Simulation summary

* the gas-phase dissociative electron attachment e⁻ + GaBr3(SMe2) → GaBr3⁻ + Me2S: ωB97M-V//ωB97X-D3(BJ) (remark: not checked against measurements) thermochemical threshold at 0 K -0.94 eV
* gas-phase ion-pair formation e⁻ + ZrCpCl → ZrCp⁺ + Cl⁻ + e⁻: B2GP-PLYP-D3(BJ)//ωB97X-D3(BJ) (remark: not checked against measurements) thermochemical threshold at 0 K 7.56 eV
* gas-phase ion-pair formation e⁻ + ZnH(OMe) → Zn(OMe)⁺ + H⁻ + e⁻: CCSD(T)//ωB97X-D3(BJ) (remark: not checked against measurements) thermochemical threshold at 0 K 11.08 eV
* gas-phase ion-pair formation e⁻ + AlH(nBu) → Al(nBu)⁺ + H⁻ + e⁻: PBE0-D3(BJ)//ωB97X-D3(BJ) (remark: not checked against measurements) thermochemical threshold at 0 K 8.50 eV
* gas-phase dissociative ionization e⁻ + MoOCl(OiPr) → MoOCl + OiPr⁺ (rearranged) + 2 e⁻: B2GP-PLYP-D3(BJ)//ωB97X-D3(BJ) (remark: not checked against measurements) thermochemical threshold at 0 K 9.95 eV
* F-loss channel forming CHF2CH2CF2⁻ in DEA to gaseous CF3CH2CHF2, parent molecule: 1,1,1,3,3-pentafluoropropane: B2GP-PLYP-D3(BJ)//ωB97X-D3(BJ) (remark: not checked against measurements) thermochemical threshold at 0 K 4.12 eV
* dissociative electron attachment to gas-phase RhH(PF3)2 forming PF3⁻ and RhH(PF3): B2GP-PLYP-D3(BJ)//ωB97X-D3(BJ) (remark: not checked against measurements) thermochemical threshold at 0 K 1.96 eV
* gas-phase dissociative ionization e⁻ + CH2=C=O → CH2C + O⁺ + 2 e⁻, parent molecule: ketene: r2SCAN-D4//ωB97X-D3(BJ) thermochemical threshold at 0 K 21.30 eV
* SiHBrI⁺ formation from gas-phase SiHBr2I (e⁻ + SiHBr2I → SiHBrI⁺ + Br + 2e⁻): CCSD(T)//ωB97X-D3(BJ) (remark: not checked against measurements) thermochemical threshold at 0 K 11.25 eV
* gas-phase dissociative electron attachment e⁻ + Fe(acac)2 → Fe(acac) + acac⁻, acac: acetylacetonato: ωB97M-V//ωB97X-D3(BJ) (remark: not checked against measurements; a ground state's spin is unsure) thermochemical threshold at 0 K 2.20 eV
* ion-pair dissociation of gaseous RuS into Ru⁺ and S⁻ by electron impact: r2SCAN-D4//ωB97X-D3(BJ) (remark: not checked against measurements; includes a large, rough spin-orbit shift; an atom's spin-orbit lowering may be too small) thermochemical threshold at 0 K 9.75 eV
* gas-phase ion-pair formation e⁻ + SiH2(NEt2)2 → SiH(NEt2)2⁺ + H⁻ + e⁻: PBE0-D3(BJ)//ωB97X-D3(BJ) (remark: not checked against measurements) thermochemical threshold at 0 K 8.41 eV
* AlBr2⁺ formation from gas-phase AlBr3 (e⁻ + AlBr3 → AlBr2⁺ + Br + 2e⁻): r2SCAN-D4//ωB97X-D3(BJ) (remark: not checked against measurements) thermochemical threshold at 0 K 11.81 eV
* gas-phase electron-impact dissociative ionization GaH3(CO) + e⁻ → GaH3⁺ (weakly bound complex) + CO + 2e⁻: r2SCAN-D4//ωB97X-D3(BJ) (remark: not checked against measurements) thermochemical threshold at 0 K 10.56 eV
* gas-phase ion-pair formation e⁻ + AsH2(tBu) → AsH(tBu)⁺ (rearranged) + H⁻ + e⁻: PBE0-D3(BJ)//ωB97X-D3(BJ) (remark: not checked against measurements) thermochemical threshold at 0 K 10.05 eV
* gas-phase dissociative electron attachment e⁻ + BH(NMe2)2 → B(NMe2)2⁻ + H: CCSD(T)//ωB97X-D3(BJ) (remark: not checked against measurements) thermochemical threshold at 0 K 4.50 eV
* gas-phase ion-pair formation e⁻ + PtCp(OH) → PtCp⁺ + OH⁻ + e⁻: B2GP-PLYP-D3(BJ)//ωB97X-D3(BJ) (remark: not checked against measurements; a ground state's spin is unsure) thermochemical threshold at 0 K 9.13 eV
* EI fragmentation AuF + e⁻ → F⁺ + Au + 2e⁻ in the gas phase: r2SCAN-D4//ωB97X-D3(BJ) (remark: not checked against measurements) thermochemical threshold at 0 K 20.68 eV
* gas-phase electron-impact dissociative ionization Au(CO) + e⁻ → CO⁺ + Au + 2e⁻: B2GP-PLYP-D3(BJ)//ωB97X-D3(BJ) (remark: not checked against measurements) thermochemical threshold at 0 K 14.66 eV
* gas-phase dissociative electron attachment e⁻ + ZnMeBr → ZnBr + CH3⁻: r2SCAN-D4//ωB97X-D3(BJ) (remark: not checked against measurements) thermochemical threshold at 0 K 3.07 eV
* C2H5⁺ formation from gas-phase C2H5I (e⁻ + C2H5I → C2H5⁺ + I + 2e⁻), parent molecule: iodoethane: CCSD(T)//ωB97X-D3(BJ) thermochemical threshold at 0 K 10.40 eV
* gas-phase ion-pair formation e⁻ + Ge(O)Me2 → Ge(O)Me⁻ + CH3⁺ + e⁻: ωB97M-V//ωB97X-D3(BJ) (remark: not checked against measurements) thermochemical threshold at 0 K 10.51 eV
* gas-phase dissociative ionization e⁻ + Ni(iPr-amd) → Ni⁺ + iPr-amd + 2 e⁻, iPr-amd: N,N'-diisopropylacetamidinato: ωB97M-V//ωB97X-D3(BJ) (remark: not checked against measurements) thermochemical threshold at 0 K 10.81 eV
* gas-phase dissociative electron attachment e⁻ + HfI(NMe2)2 → Hf(NMe2)2⁻ + I: r2SCAN-D4//ωB97X-D3(BJ) (remark: not checked against measurements; includes a large, rough spin-orbit shift) thermochemical threshold at 0 K 3.87 eV
* process WH2F4(g) + e⁻ → WHF4(g) + H⁺(g) + 2e⁻: PBE0-D3(BJ)//ωB97X-D3(BJ) (remark: not checked against measurements) thermochemical threshold at 0 K 15.70 eV
* the gas-phase dissociative electron attachment e⁻ + CH3Br → CH2Br⁻ + H: CCSD(T)//ωB97X-D3(BJ) (remark: not checked against measurements) thermochemical threshold at 0 K 3.36 eV
* process HfCl(NH3)(g) + e⁻ → Hf(NH3)(g) + Cl⁺(g) + 2e⁻: B2GP-PLYP-D3(BJ)//ωB97X-D3(BJ) (remark: not checked against measurements) thermochemical threshold at 0 K 18.55 eV
* gas-phase dissociative ionization e⁻ + C6H5I → C6H4I (SMILES Ic1[c]cccc1) + H⁺ + 2 e⁻, parent molecule: iodobenzene: PBE0-D3(BJ)//ωB97X-D3(BJ) thermochemical threshold at 0 K 18.31 eV
* gas-phase formation of the bare Ru⁺ ion via e⁻ + Ru(N2) → Ru⁺ + N2 + 2e⁻: CCSD(T)//ωB97X-D3(BJ) (remark: not checked against measurements; a large triples correction; an atom's spin-orbit lowering may be too small) thermochemical threshold at 0 K 7.67 eV
* gas-phase formation of the bare Ni⁺ ion via e⁻ + Ni(O2CH) → Ni⁺ + O2CH + 2e⁻: B2GP-PLYP-D3(BJ)//ωB97X-D3(BJ) (remark: not checked against measurements) thermochemical threshold at 0 K 11.87 eV
* gas-phase dissociative ionization e⁻ + Ru(CO)3(CNMe) → Ru(CO)2(CNMe)⁺ + CO + 2 e⁻, CNMe: methyl isocyanide: PBE0-D3(BJ)//ωB97X-D3(BJ) (remark: not checked against measurements) thermochemical threshold at 0 K 8.38 eV
* process SeH(SiH3)(g) + e⁻ → Se(SiH3)(g) + H⁺(g) + 2e⁻: ωB97M-V//ωB97X-D3(BJ) (remark: not checked against measurements) thermochemical threshold at 0 K 16.67 eV